Computed values

1. Ir_4 cluster on monolayer WSe2, putative global minimum, unreacted with the surface: HSE06+D3(BJ)//r²SCAN+rVV10 (remark: the same calculation in r2SCAN+rVV10 missed its lab check; rests on an intact structure that is metastable against reacting with the surface) energy to split into supported clusters of 2 and 2 atoms 3.44 eV
2. TiSi2 in Fddd, H trapped at a vacancy of Ti: DFT-r2SCAN (remark: not checked against measurements) log₁₀(N_vac/N_host) for a trapped H fraction of 0.5 at T = 100 °C -4.4, log₁₀(N_vac/N_host) for a trapped H fraction of 0.5 at T = 400 °C -2.7, log₁₀(N_vac/N_host) for a trapped H fraction of 0.5 at T = 800 °C -1.9
3. SiH2I adsorbed on Ni-terminated δ-Ni2Si(100) (axes b < a < c): rev-vdW-DF2 (remark: a pose with a barely broken bond is lower; some starts fell apart, so it may be short-lived) minimum bond length from adsorbed-species silicon to surface nickel 2.23 Å, minimum bond length from adsorbed-species hydrogen to surface nickel 1.61 Å, minimum bond length from adsorbed-species iodine to surface nickel 2.54 Å, longest Si-H bond length in the adsorbate 1.68 Å, d_Si–I of the adsorbed species 2.73 Å
4. distorted form of the adsorbate-free c-TaN(100) surface, Si atom (in C3H10NSi; bonded to N and 3 C) of reacted SiMe3(NHSiMe3) (split into C3H10NSi (on Ta) and C3H9Si (on Ta)), surface coverage 0.65 nm⁻²: r²SCAN+rVV10 (remark: the thin slab distorts; the surface is metastable, as it has a lower form; other products may be lower) Si–N bond length 1.72 Å, shortest Si–C bond length 1.87 Å, max. Si-C bond distance 1.89 Å, height h above the top non-H atom of the adsorbate-free slab 2.7 Å
5. perovskite SrTiO3 with 4 Ba for Sr in 8 formula units, one quasi-random cell, (001) film at +1% biaxial strain, space group Ama2, pseudocubic axes a ≤ b, single domain at 0 K and fixed strain: r²SCAN+rVV10 with PBEsol's Born charges and ε∞ (remark: this method missed its lab check; for one orientation of the dopants; the cell is polar, so this may be a frozen ferroelectric's response; omits the quantum motion that keeps real SrTiO3 non-polar) cross-plane relative permittivity εr from the D–E chord between ±1 MV/cm 163, electric-field-induced polarisation normal to the film plane at 1 MV/cm 14.37 μC cm⁻², stored energy density U (E = 1 MV/cm, out of plane) 5.55 J/cm³
6. amorphous indium gallium oxide with an atomic In:Ga ratio of 1:5, Ga atom (bonded to 4 O; 3.15 Å from the defect) at an O vacancy (charge +2; the missing O was bonded to 2 In and 2 Ga; nearest metals Ga at 2.0 Å, In at 2.4 Å, In at 3.0 Å, Ga at 3.1 Å and In at 3.3 Å): DFT-r2SCAN (remark: such values missed their lab check; a learned potential made the glass; includes a lasting rearrangement of the glass; the sign means little, as η is near 1) gallium-71 quadrupolar coupling C_Q 8.0 MHz, electric-field-gradient (EFG) asymmetry η 0.90
7. H interstitial in low-density amorphous InGaZnO4 (4.75 g/cm³): HISS (remark: a learned potential made the glass; not checked against measurements; some of its traps are shallow in r2SCAN, and may ionise in a larger cell) standard deviation across sites of the energy of a hydroxyl next to two trapped electrons relative to the hydride in charge state -1 0.50 eV
8. gaseous MgCp(NHMe), name: (cyclopentadienyl)(methylamido)magnesium: ωB97M-V//ωB97X-D3(BJ) (remark: not checked against measurements; the ion is at best metastable) adiabatic electron affinity -0.10 eV, vertical detachment energy of the anion 0.46 eV
9. 4H polytype of SiC (P6₃mc) with antimony substituted for 2.08% of its carbon atoms (1.0×10²¹ dopants per cm³), charge-neutral periodic doping, hexagonal site bonded to 4 silicon atoms, cell fixed to the undoped r2SCAN lattice, dopant site symmetry 3m, no spin-orbit interaction: TASK on r²SCAN geometries (remark: not checked against measurements; another form is close in energy, and other methods may prefer it) Fermi energy above the conduction band edge for jellium doping of the pure host to the same electron density 0.382 eV
10. 4H-silicon carbide, tungsten substituting for carbon, 4H, C h-site, q = 0, off-site relaxed W, akin to an interstitial plus adjacent vacancy, n_def = 1 × 10^20 cm^-3: r²SCAN + T-matrix and Boltzmann transport (remark: this method missed its lab check) average rate of phonon scattering by defects at 2 THz from bond-stiffness changes alone 0.33 ns⁻¹, average rate of phonon scattering by defects at 3 THz from bond-stiffness changes alone 1.7 ns⁻¹, average rate of phonon scattering by defects at 4 THz from bond-stiffness changes alone 6.2 ns⁻¹, average rate of phonon scattering by defects at 6 THz from bond-stiffness changes alone 66 ns⁻¹, average rate of phonon scattering by defects at 8 THz from bond-stiffness changes alone 200 ns⁻¹, average rate of phonon scattering by defects at 12 THz from bond-stiffness changes alone 170 ns⁻¹
11. the Σ37 (610)[001] symmetric tilt grain boundary in diamond-cubic Si: DFT-PBEsol (remark: not checked against measurements) specific grain boundary energy 0.628 J m-2
12. amorphous SiO2 with 4.1 OH/nm², reaction O-H* + HBpin → O-B(pin)* + H2 (HBpin = pinacolborane), surface cell area 1.45 nm², p = 10 Pa: transition-state theory on rev-vdW-DF2//r²SCAN+rVV10 (remark: this method missed its lab check on sticking probabilities; one patch of a glass that a learned potential made; the slab has a lower form) Ea(from adsorbed state, 250 °C) in the Arrhenius rate law 1.15 eV, log10 of the forward rate constant from the adsorbed state (s⁻¹) at 250 °C 0.1, log10(k_rev/s⁻¹) at 250 °C -2.2, log10 of the reactive sticking coefficient at 250 °C -8.7
13. SiH2Cl(a) → SiH2(a) + Cl(a) on CoSi(100)-Co/Si: optB88-vdW//rev-vdW-DF2 (remark: not checked against measurements) ΔEr (each adsorbed species calculated separately) 0.16 eV
14. cubic yttria, tungsten substituting for yttrium, Wyckoff 8a site with 6 O neighbours, mean distance 2.28 Å, chemical potentials set to the elemental phases: DFT-HSE06 (remark: a hybrid suits this metal reservoir poorly; not checked against measurements) formation energy in the -1 charge state with the Fermi level at the valence band maximum 12.46 eV
15. Ni at the Σ7(321)[-111] symmetric tilt GB in bcc W, substitutional at W site, 2.66 solute atoms/nm²: r²SCAN + Landauer transport (remark: this method missed its lab check on pure metals' clean boundaries; the solute changed the boundary's structure; may not be converged) segregation-induced change in GB specific resistance 0.24 fΩ m², AR 1.41 fΩ m², average reflection probability R 54.0 %, conductance per area from the Landauer formula 0.3818 ×10¹⁵ S/m²
16. In-Ga-Zn oxide (amorphous, 2:2:1 metal atomic ratio), O atom (bonded to 2 In and 2 Ga; to 1 In and 2 Ga without the defect; 2.69 Å from the defect) at interstitial H (charge -1; as H on metal; nearest metals Ga at 1.7 Å, Zn at 1.7 Å, In at 3.0 Å, Ga at 3.0 Å and In at 3.2 Å): DFT-r2SCAN (remark: such values missed their lab check; a learned potential made the glass; usually not the lowest form at this charge; includes a lasting rearrangement of the glass) ¹⁷O quadrupole coupling constant (C_Q) 3.07 MHz, electric-field-gradient (EFG) asymmetry η 0.64
17. gas-phase dissociation BHEt2 → BEt2 + H: ωB97M-V//ωB97X-D3(BJ) (remark: not checked against measurements) ΔE_diss(0 K) 4.45 eV
18. HfF4 in the amorphous phase, reaction HfCl2* + F* + HCl(g) → HfCl3* + HF(g) at a top Hf atom (originally bonded to 6 F), surface area of 1.39 nm² per cell: r²SCAN+rVV10 (remark: not checked against measurements; a state may be metastable; one site of one small amorphous model) ligand-uptake reaction energy 0.43 eV
19. amorphous GeO2 with one added Mo atom, net charge +2, mean of per-cell minimum-energy sites: DFT-r2SCAN (remark: a learned potential made the glass) Bader partial charge of molybdenum 2.55 e, total magnetic moment 1 μB
20. GaAs (gallium arsenide), ruthenium substituting for gallium: DD-RSH-CAM zero-phonon line for electron capture in charge state +1 0.98 eV
21. sinoite (disilicon dinitride oxide), arsenic substituting for nitrogen: G0W0@r²SCAN + r²SCAN relaxation energies (remark: the host's gap may be too narrow; the carriers probably lie mostly on the host's atoms; not converged with the cell's size; not checked against measurements) E(0/2-) - E_VBM 6.33 eV
22. beta-Si3N4 in P63/m, interstitial Si, net spin 1 μB at charge +3 and 0 μB at charge +2, in a metastable form at charge +2: DD-r²SCAN (remark: such values missed their lab check) vertical emission energy for radiative electron capture at charge state +3 4.74 eV, E_opt (vertical), hole photoionization to the valence band from charge +3 2.21 eV
23. In-Ga-Zn oxide (amorphous, 3:2:1 metal atomic ratio), O atom (bonded to 1 In, 1 Ga and 2 Zn; 2.99 Å from the defect) at an O vacancy holding one H (charge -1; as H on metal; the missing O was bonded to 2 In and 2 Ga; nearest metals Ga at 2.0 Å, In at 2.1 Å, In at 2.2 Å, Ga at 2.2 Å and In at 3.5 Å): LAK on r²SCAN geometries (remark: such values missed their lab check; a learned potential made the glass; metals trap two of the electrons, and in HSE06 such forms are almost never as stable as charge +1) ¹⁷O quadrupole coupling constant (C_Q) -3.47 MHz
24. a-SiO2 with OH:Si = 1:6 (Si36O75H6 cell), reaction Si-OH + H2 → Si-H + H2O of one molecule with one Si-OH bond, minimum from a search over such bonds: r²SCAN on r²SCAN+rVV10 geometries (remark: the same calculation in r2SCAN+rVV10 missed its lab check on reaction energies; the glass is a bond-switching model) reaction energy (relative to the gas-phase molecule and pristine glass, by-product in the gas phase, negative if exothermic) 0.93 eV
25. cubic zinc-blende AlN with 16.7% of the cations substituted by In, σ = 0, single SQS configuration, Al40In8N48: r²SCAN+rVV10 (remark: not checked against measurements) total energy relative to the wurtzite structure 52.7 meV per formula unit
26. complexation reaction [Y(H2O)8]³⁺ + C4H4O6²⁻ = [Y(C4H4O6)(H2O)5]⁺ + 3 H2O in water, ligand, in any protonation state: L-tartrate: PBE0-D3(BJ)/SMD//B3LYP-D4 with no outer waters (remark: the same calculation in ωB97M-V/SMD missed its lab check; the method's mean absolute error on like measurements is 8.8 log units) log10 K_assoc at T = 25 °C 12.5
27. the reaction Al(CH3)2Cl* → Al(CH3)2* + Cl* on Al-terminated θ-CuAl2(001) precovered with 21.9 Cu per nm², 1.46 nm² cell: RPBE//rev-vdW-DF2 (remark: the layer has a lower arrangement that the search missed; the barrier may be too high, as the path starts above the reactants' lowest state; the surface itself rearranges; counts from the reactant's rearranged layer; the top may be too high, as its layer is in a higher form than the reactant's; the layer is metastable) transition-state energy referenced to the vapour-phase reactant 0.59 eV, transition-state destabilisation relative to the clean surface, both energies referenced to the gas (positive = less stable) 0.79 eV
28. *CH3C + *O → *CH2C + *OH on Ir(111): harmonic transition-state theory on rev-vdW-DF2 (remark: this method missed its lab check on barriers) lg(kf/s⁻¹) at 200 °C, site-normalised, unit coverages -3.5, lg(kf/s⁻¹) at 300 °C, site-normalised, unit coverages -0.7, lg(kf/s⁻¹) at 400 °C, site-normalised, unit coverages 1.3, log10(k_rev/s⁻¹) at 300 °C, per site at unit coverages 3.6
29. amorphous gallium zinc oxide with an atomic Ga:Zn ratio of 5:1, Zn atom (bonded to 4 O; to 5 O without the defect; 2.69 Å from the defect) at an O vacancy (charge +2; the missing O was bonded to 2 Ga and 2 Zn; nearest metals Ga at 2.2 Å, Ga at 2.4 Å, Zn at 2.5 Å, Zn at 2.7 Å and Ga at 3.0 Å): HSE06 on r²SCAN geometries (remark: such values missed their lab check; a learned potential made the glass; includes a lasting rearrangement of the glass) ⁶⁷Zn NMR quadrupolar coupling parameter C_Q 40.6 MHz
30. tetragonal WSi2 (tungsten disilicide) in #139, C11b crystal, pulled along [001], hydrostatic confining pressure held at 8 GPa, other stresses relaxed, stress and strain exclude the hydrostatic preload: DFT-r2SCAN (remark: past the first instability in r2SCAN) transverse strain perpendicular to the loading direction and to [100] at 10% tensile strain -1.8 %, transverse strain perpendicular to the loading direction and to [100] at 12.5% tensile strain -2.2 %, transverse strain perpendicular to the loading direction and to [100] at 15% tensile strain -2.6 %, transverse strain perpendicular to the loading direction and to [100] at 17.5% tensile strain -3.0 %, transverse strain perpendicular to the loading direction and to [100] at 20% tensile strain -3.4 %, transverse strain perpendicular to the loading direction and to [100] at 22.5% tensile strain -3.8 %
31. gaseous Sn(SiH3), name: (silyl)tin: r²SCAN-D4//ωB97X-D3(BJ) (remark: not checked against measurements) IE_v 7.36 eV, adiabatic IE 7.28 eV, vertical first electron affinity 1.60 eV, adiabatic electron affinity 1.70 eV, vertical detachment energy of the anion 1.75 eV
32. interstitial hydrogen near the Si(001)/SiO2 interface (model 2), d = 0.1 Å into Si from interface 2, 2-fold Si coordination for q = +1, 1-fold for q = -1: DFT-HSE06 (remark: one site in one model) total spin magnetisation in charge state 0 1 μB, shortest bond distance from the H atom, to a neighbouring Si, charge state 0 1.497 Å, partial charge of the hydrogen atom from intrinsic atomic orbitals, charge state 0 -0.17 e, largest local magnetic moment by Hirshfeld analysis, on Si, charge state 0 0.54 μB